{"formula": "HfO2", "sg": "Pca21", "case": "Si on Hf's site next to Y on Hf's site, charge 0, spin 1/2, about C1 symmetry, nucleus: Hf with 7 O at 1.99 to 2.24 Å, 1.99 Å from the atom with the most spin", "xc": "HSE06", "remark": "a lower, rearranged state exists; the electron may be partly the host's own; the isotropic part lacks core polarization", "A_iso(¹⁷⁷Hf) [MHz]": -23.8, "¹⁷⁷Hf anisotropic hyperfine parameter b (A∥ = a + 2b) [MHz]": -0.68}